HSE gives Ba on In's site in InAl3As4 [P-43m] (an ordered alloy) a d_min(Ba–As), q = -1 of 2.97 Å and an off-centre displacement of the Ba atom at charge -1 of 0.47 Å.